crystal	system	theory	remark	O 1s binding energy (referenced to the vacuum level of the adsorbate-free surface, calibrated to one measured line) [eV]	ΔBE(O 1s) vs. the substrate peak [eV]
pristine monoclinic HfO2(001)	surface O atom (bonded to 2 Hf, and to Si of the adsorbate; 0.1 Å above the adsorbate-free surface's top heavy atom) beside intact adsorbed Si2H6, surface coverage 0.95 nm⁻²	HSE06 ΔSCF on r2SCAN+rVV10 geometries	its lab check passed, but had no case like this; the surface is metastable, as it has a lower form; at best metastable, as a reacted form is lower; a bond of the surface opens	536.60	0.56